{"compound": "P(CH₃)₃ adsorbed on θ-CuAl₂(101) (Al/Cu-terminated)", "method": "rev-vdW-DF2", "shortest P–Cu bond length between adsorbate and surface [Å]": 2.28, "r_max(C–P), adsorbate-internal bonds [Å]": 1.84}
{"compound": "diffusion of the pair of substitutional Cu and a vacancy on Si sites along the (114)[1-10] symmetric tilt grain boundary in C11b MoSi2", "method": "PBEsol", "remark": "not checked against measurements", "segregation energy referenced to the identical defect in bulk MoSi₂ (negative values favor segregation) [eV]": -3.78}